First-principles data

DFT-r2SCAN gives lanthanum orthoantimonate (C2/c, #15) a formation energy of -2.61 eV atom⁻¹.
DFT (LDA) gives Rh8In (I4/mmm, #139) a formation energy of -0.01 eV atom⁻¹.
MS-PBEl gives BaMg2AgIn (I4mm, #107) (remark: doubtful: it includes the strain energy of another functional's geometry) a formation energy of -0.29 eV atom⁻¹.
DFT-HSE06 predicts that BaPbHgO2Br2 (Cm) has a formation energy of -1.53 eV atom⁻¹.
PET-OMat-S+D3(BJ) (machine-learned potential) predicts that a nanosheet of PbCdI4 (C2/m, #12) (1L) has a formation energy of -0.82 eV atom⁻¹.
MS-PBEl predicts that YAg2In (Fm-3m, #225) (remark: doubtful: it includes the strain energy of another functional's geometry) has a formation energy of -0.45 eV atom⁻¹.
SevenNet-0 (machine-learned potential) predicts that ZrTi3Te8 (R-3m) (remark: doubtful: it includes the strain energy of another functional's geometry) has a formation energy of -0.78 eV atom⁻¹.
vdW-DF3-opt1 predicts that ZrGeSSe3 (Cmc2_1, #36) (remark: doubtful: it includes the strain energy of another functional's geometry) has a formation energy of -0.87 eV atom⁻¹.
MACE-MPA-0+D3(BJ) (machine-learned potential) gives Mg6TiO8 (Fm-3m, #225) a formation energy of -2.99 eV atom⁻¹.
r2SCAN+D4 gives double perovskite Sr2LuBiO6 a formation energy of -2.73 eV atom⁻¹.
DFT-PBEsol gives In5AlAs4P2 (P1, #1) a formation energy of -0.24 eV atom⁻¹.
In the lab, FeSi2 (Cmce) shows a formation enthalpy of -81.6 kJ/mol, or -0.282 eV/atom (298 K). DFT-PBEsol gives FeSi2 (Cmce) a formation energy of -0.56 eV atom⁻¹.
Experiment gives HfB2 (P6/mmm) a formation enthalpy of -1.128 eV/atom. optB88-vdW gives AlB2-type hafnium diboride (remark: doubtful: it includes the strain energy of another functional's geometry) a formation energy of -1.04 eV atom⁻¹.
DFT-r2SCAN gives BaMoFeP2 (I-4m2, #119) (remark: doubtful: it includes the strain energy of another functional's geometry) a formation energy of -0.79 eV atom⁻¹.
DFT-r2SCAN predicts that Hf4NO (P2_1/c, #14) has a formation energy of -1.62 eV atom⁻¹.
DFT-HSE06 predicts that In3Se2 (R-3m) (remark: doubtful: it includes the strain energy of another functional's geometry) has a formation energy of -0.42 eV atom⁻¹.
DFT-r2SCAN predicts that Ba2WO5 (Pnma, #62) has a formation energy of -2.95 eV atom⁻¹.
DFT-PBEsol predicts that HfTi7C4N4 (R3m, #160) has a formation energy of -1.43 eV atom⁻¹.
DFT-PBEsol predicts that Ru2Ni3Cu2 (R3m) has a formation energy of 0.13 eV atom⁻¹.
DFT-HSE06 predicts that Zr3Pt4Si4 (Immm) has a formation energy of -1.20 eV atom⁻¹.
SCAN gives Ba2Au4SiGeS4Se4 (P2) (remark: doubtful: it includes the strain energy of another functional's geometry) a formation energy of -0.88 eV atom⁻¹.
DFT-HSE06 predicts that Ag2HgSiOTe2Se (Cm) has a formation energy of -0.48 eV atom⁻¹.
DFT (LDA) predicts that Ta3Al2C (P4_132, #213) (remark: doubtful: it includes the strain energy of another functional's geometry) has a formation energy of -0.48 eV atom⁻¹.
DFT-PBEsol predicts that La2RuAlO6 (R-3, #148) has a formation energy of -2.77 eV atom⁻¹.